a free-standing (010) film of 6 cation layers cut from polar orthorhombic (Pca21) Hf0.5Zr0.5O2, polar axis c, Hf and Zr in alternate planes, at +3% biaxial strain, bare by one-shot HSE06 on r²SCAN+rVV10 orbitals and geometries (remark: not checked against measurements; the k-mesh can miss a band edge) => ionisation energy (mean of both faces) 8.16 eV, electron affinity (mean of both faces) 2.98 eV, calculated band gap (counting any surface states) 5.2 eV